Y4Bi3Sb (space group No. 221) by r2SCAN meta-GGA → volume 31.1 Å³ per atom